Calculated properties

P21/c monoclinic phase of Hf₀.₅Zr₀.₅O₂ with Sr dopants at 3.12% of cation sites and charge-neutralizing O vacancies at 1.56% of sites, Zr₁₆Hf₁₅SrO₆₃ SQS supercell, one configuration, matched to the polar phase's (001) plane at -3% biaxial strain, own lowest-energy orientation by r2SCAN+rVV10 => cell angle beta 97.4 °, volume per cation site 33.47 Å3, in-plane film stress, averaged over the two in-plane directions (tensile > 0) -13.8 GPa
P21/c ZrO₂ with 6.25% of the cations replaced by Sr and 6.25% by Mo, fully relaxed, single Zr₂₈Sr₂Mo₂O₆₄ SQS by r2SCAN+rVV10 => cell angle beta 98.7 °, volume per cation site 35.36 Å3
P21/c HfO₂ with 12.5% of the cations replaced by Lu and 12.5% by Ta, fully relaxed, single Hf₂₄Lu₄Ta₄O₆₄ SQS by r2SCAN+rVV10 => cell angle beta 99.2 °, volume per cation site 34.31 Å3
P21/c monoclinic Hf₀.₅Zr₀.₅O₂ with 12.5% Al and 6.25% Ti cation-site substitution and 3.12% compensating O-site vacancies, fully relaxed, single Hf₁₃Zr₁₃Al₄Ti₂O₆₂ SQS by r2SCAN+rVV10 => cell angle beta 98.9 °, volume per cation site 33.65 Å3
monoclinic (P21/c) ZrO2 with Y on 6.25% of the cation sites, Sc on 6.25% of the cation sites and compensating vacancies on 3.12% of the O sites, stress-free, one quasi-random Zr28Y2Sc2O62 cell by r2SCAN+rVV10 => cell angle beta 99.0 °, volume per cation site 35.37 Å3
monoclinic (P21/c) Hf0.5Zr0.5O2 with C on 12.5% of the cation sites, stress-free, one quasi-random Hf14Zr14C4O64 cell by r2SCAN+rVV10 => cell angle beta 98.8 °, volume per cation site 34.98 Å3
monoclinic Hf₀.₅Zr₀.₅O₂ (P21/c) missing 6.25% of its O atoms, with the resulting vacancies uncompensated, fully relaxed, single Hf₁₆Zr₁₆O₆₀ SQS by r2SCAN+rVV10 => cell angle beta 98.8 °, volume per cation site 34.25 Å3